Crystal, Symmetry, System, Method, Remark, Result
indium phosphide, -, "Be_In–O_P pair, charge +2, Cs symmetry, local vibrational mode: the 7th highest of 8 found about its light atoms, in a phonon gap", r2SCAN, -, "squared amplitude of the normalised mass-weighted eigenvector on a P atom 2.16 Å from the defect Be, larger of 2 such values 0.29; lower of the kinetic energy distribution (KED) fractions for the 2 phosphorus atoms 2.16 Å from the defect's beryllium 0.28; KE(defect O)/KE(mode) 0.12; KE(defect Be)/KE(mode) 0.09"
cubic BAs, F-43m, "Si on B's site next to interstitial H, charge 0, C3v symmetry, local vibrational mode: the 4th highest of 4, mostly of atoms other than the defect's H, in a phonon gap", r2SCAN, -, kinetic energy distribution (KED) fraction for one silicon atom 1.53 Å from the defect's hydrogen 0.72; mode kinetic energy fraction on the top contributor of 4 nearby As atoms 0.15; fraction of the mode's kinetic energy on a nearby As atom (2nd largest contribution among 4 such atoms) 0.03; fractional contribution of a nearby arsenic atom to the kinetic energy of the mode (3rd highest of 4 such contributions) 0.02; normalized kinetic energy distribution (KED) weight of the As atom contributing 4th most to the mode out of 4 nearby 0.02
wurtzite GaN, P63mc, "Mg on Ga's site next to interstitial F, charge 0, Cs symmetry, local vibrational mode: the 3rd highest of 6, mostly of atoms other than the defect's F and Mg", r2SCAN, may lie within the host's longitudinal optical band, mode kinetic energy fraction on N at 1.98 Å from the defect's Mg 0.35; mode kinetic energy fraction on N at 1.99 Å from the defect's Mg 0.15; KE(defect Mg)/KE(mode) 0.07; mode kinetic energy fraction on N at 2.02 Å from the defect's Mg 0.05
aluminum nitride, -, "O_N–O_N pair, charge -2, C1 symmetry, local vibrational mode: the only one, mainly a stretch of Al-O", r2SCAN, may lie within the host's longitudinal optical band, fractional contribution to the mode's kinetic energy from the defect oxygen atom whose nearest aluminum neighbour is closer 0.43; kinetic energy distribution (KED) fraction for one nitrogen atom in the vicinity of the defect 0.34; mode kinetic energy fraction on Al at 1.72 Å from the defect's O 0.10; proportion of the vibrational mode's kinetic energy carried by the defect O with the larger separation from its closest Al 0.02; vibration angle from the c-axis for the defect O atom that is closer to its nearest Al neighbor 79 deg
zinc-blende GeSi, "F-43m, no. 216", "P_Ge–O_i pair, an ordered alloy, charge +1, Cs symmetry, local vibrational mode: the 7th highest of 7, in a phonon gap", r2SCAN, -, KE(defect P)/KE(mode) 0.17; kinetic energy distribution (KED) fraction for one silicon atom 2.29 Å from the defect's phosphorus 0.08; mode kinetic energy fraction on the top contributor of 4 nearby Ge atoms 0.08; fraction of the mode's kinetic energy on a nearby Ge atom (2nd largest contribution among 4 such atoms) 0.07; fractional contribution of a nearby germanium atom to the kinetic energy of the mode (3rd highest of 4 such contributions) 0.04; normalized kinetic energy distribution (KED) weight of the Ge atom contributing 4th most to the mode out of 4 nearby 0.04
gallium arsenide, -, "Be_Ga–Li_i pair, charge 0, C3v symmetry, local vibrational mode: the 4th highest of 4", r2SCAN, may depend on the cell's size and k-points, KE(defect Li)/KE(mode) 0.70; mode KE fraction on one Ga at 2.60 Å from defect Li (max. of 3 values) 0.05; 2nd highest kinetic energy distribution (KED) fraction among the 3 gallium atoms 2.60 Å from the defect's lithium 0.05; kinetic energy fraction of the mode localised on the 3rd largest contributor of the 3 Ga neighbours at 2.60 Å from the defect Li 0.05; KE(defect Be)/KE(mode) 0.04; mode kinetic energy fraction on As at 2.24 Å from the defect's Be 0.03
silicon, -, "B_Si–Mn_i pair, charge 0, Cs but nearly C3v symmetry, local vibrational mode: the 3rd highest of 3", r2SCAN, "less sure, as it changed much in a smaller cell", "KE(defect B)/KE(mode) 0.50; squared amplitude of the normalised mass-weighted eigenvector on a Si atom 2.15 Å from the defect B, larger of 2 such values 0.09; lower of the kinetic energy distribution (KED) fractions for the 2 silicon atoms 2.15 Å from the defect's boron 0.09; kinetic energy distribution (KED) fraction for one silicon atom 2.13 Å from the defect's boron 0.03; angle between ⟨110⟩ and the displacement of the defect B atom 2 deg"
germanium, -, "Si_Ge–F_i pair, at the measured lattice, charge -1, C3v symmetry, local vibrational mode: the 2nd highest of 2, 2-fold degenerate", r2SCAN, the cell may be too small; may depend on the cell's size and k-points, KE(defect Si)/KE(mode) 0.82; mode KE fraction on one Ge at 2.41 Å from defect Si (max. of 3 values) 0.06; 2nd highest kinetic energy distribution (KED) fraction among the 3 germanium atoms 2.41 Å from the defect's silicon 0.05; kinetic energy fraction of the mode localised on the 3rd largest contributor of the 3 Ge neighbours at 2.41 Å from the defect Si 0.05
hexagonal germanium dioxide, -, "N_O–H_i pair, charge +1, C1 symmetry, local vibrational mode: the highest of 3, mainly a stretch of N-H", r2SCAN, -, KE(defect H)/KE(mode) 0.93; KE(defect N)/KE(mode) 0.07; angle of the mode eigenvector to the crystallographic c axis at the defect's hydrogen atom 88 deg
zinc selenide, -, "Li_Zn–V_Zn pair, charge -1, Cs symmetry, local vibrational mode: the 2nd highest of 2", r2SCAN, -, KE(defect Li)/KE(mode) 0.93; kinetic energy distribution (KED) fraction for one selenium atom 2.51 Å from the defect's lithium 0.03; angle between ⟨100⟩ and the displacement of the defect Li atom 24 deg
aluminum arsenide, -, "C_As–V_As pair, charge 0, Cs symmetry, local vibrational mode: the 2nd highest of 11 found about its light atoms", r2SCAN, "the defect has a further local mode, which wasn't calculated", KE(defect C)/KE(mode) 0.83; mode kinetic energy fraction on Al at 2.04 Å from the defect C atom (higher value of 2 such neighbors) 0.07; fraction of the mode's kinetic energy on an Al atom 2.04 Å from the defect's C (smaller fraction of 2 such atoms) 0.07; angle between ⟨110⟩ and the displacement of the defect C atom 0 deg
α-Al2O3, R-3c, "C on Al's site next to a vacancy of Al, charge +3, C3 symmetry, local vibrational mode: the 2nd highest of 2, mostly of atoms other than the defect's C", r2SCAN, the ground state's spin is unsure, fraction of the mode's kinetic energy on an O atom 1.29 Å from the defect's C (largest fraction among 3 such atoms) 0.33; KE(O)/KE(mode) for O at 1.29 Å from defect C (2nd highest ratio of 3 such atoms) 0.33; fraction of the mode's kinetic energy on an O atom 1.29 Å from the defect's C (3rd largest fraction among 3 such atoms) 0.33
cubic yttrium oxide, -, "Al_Y–Al_Y pair, charge 0, C1 symmetry, local vibrational mode: the highest of 3, mainly a stretch of O-Al", r2SCAN, the structure may be metastable in r2SCAN, mode kinetic energy fraction on O at 1.82 Å from the defect's Al 0.31; fractional contribution to the mode's kinetic energy from the defect aluminum atom whose nearest oxygen neighbour is closer 0.16; kinetic energy distribution (KED) fraction for one oxygen atom in the vicinity of the defect 0.12; mode kinetic energy fraction on O at 1.86 Å from the defect's Al 0.07; mode kinetic energy fraction on O at 1.85 Å from the defect's Al 0.04; proportion of the vibrational mode's kinetic energy carried by the defect Al with the larger separation from its closest O 0.02
zinc-blende ZnS, -, "Al_Zn–Na_Zn pair, charge 0, Cs symmetry, local vibrational mode: the 4th highest of 5 found about its light atoms, mostly of atoms other than the defect's Al", r2SCAN, "the defect has a further local mode, which wasn't calculated; may lie within the host's longitudinal optical band", fractional contribution of a nearby sulfur atom to the kinetic energy of the mode (3rd highest of 3 such contributions) 0.06; kinetic energy distribution (KED) fraction for one sodium atom in the vicinity of the defect 0.03
beta-gallium oxide, -, "C_O–Li_Ga pair, charge +2, at a 6-fold site of Ga, 3-fold site of O and a 4-fold site of O, C1 symmetry, local vibrational mode: the 3rd highest of 3", r2SCAN, the structure may be metastable in r2SCAN; may lie within the host's longitudinal optical band, mode kinetic energy fraction on O at 1.28 Å from the defect's C 0.46; mode kinetic energy fraction on O at 1.30 Å from the defect's C 0.28; KE(defect C)/KE(mode) 0.15
HfO2, Pca21, "C on O's site, charge +2, at a 4-fold site of O, C1 symmetry, local vibrational mode: the 2nd highest of 2, an asymmetric O-C-Hf stretch", r2SCAN, may lie within the host's longitudinal optical band, KE(defect C)/KE(mode) 0.72; mode kinetic energy fraction on O at 1.51 Å from the defect's C 0.15
zinc-blende CdTe, F-43m, "P on Te's site next to P on Te's site, charge +1, C2v symmetry, local vibrational mode: the 5th highest of 5, shared by the defect's P and P", r2SCAN, -, kinetic energy distribution (KED) fraction for one of the two P atoms in the defect 0.42; modal KE fraction on the other defect P 0.40; mode KE fraction on one Cd at 2.60 Å from defect P (max. of 4 values) 0.04; 2nd highest kinetic energy distribution (KED) fraction among the 4 cadmium atoms 2.60 Å from the defect's phosphorus 0.04; kinetic energy fraction of the mode localised on the 3rd largest contributor of the 4 Cd neighbours at 2.60 Å from the defect P 0.04; fraction of the mode's kinetic energy on a Cd atom 2.60 Å from the defect's P atom (4th largest fraction among 4 such atoms) 0.04
4H-silicon carbide, -, "Si_C–Ti_Si pair, 4H polytype, charge +3, Cs symmetry, local vibrational mode: the 5th highest of 6, mostly of atoms other than the defect's Si, in a phonon gap", r2SCAN, the ground state's spin is unsure, kinetic energy distribution (KED) fraction for one carbon atom 1.93 Å from the defect's silicon 0.33; fraction of the mode's kinetic energy on one Si atom 2.40 Å from the defect Si atom 0.12; kinetic energy distribution (KED) fraction for one carbon atom in the vicinity of the defect 0.07; kinetic energy distribution (KED) fraction for one carbon atom 1.81 Å from the defect's silicon 0.07; kinetic energy distribution (KED) fraction for one carbon atom 1.88 Å from the defect's silicon 0.05
HZO, "Pc, no. 7", "N_O–Si_Hf pair, polar orthorhombic phase, Hf and Zr in alternate (001) planes, charge +2, at a 4-fold site of O, C1 symmetry, local vibrational mode: the 3rd highest of 4, mainly a stretch of O-Si", r2SCAN, -, mode kinetic energy fraction on O at 1.65 Å from the defect's Si 0.47; KE(defect Si)/KE(mode) 0.34; mode kinetic energy fraction on O at 1.66 Å from the defect's Si 0.09
zinc oxide, -, "Ag_Zn–Si_Zn pair, charge +1, C1 symmetry, local vibrational mode: the 4th highest of 5, mostly of atoms other than the defect's Si", r2SCAN, -, mode kinetic energy fraction on O at 1.67 Å from the defect Si atom (higher value of 2 such neighbors) 0.32; fraction of the mode's kinetic energy on an O atom 1.67 Å from the defect's Si (smaller fraction of 2 such atoms) 0.27; mode kinetic energy fraction on O at 1.66 Å from the defect's Si 0.26; mode kinetic energy fraction on O at 1.63 Å from the defect's Si 0.10; KE(defect Si)/KE(mode) 0.04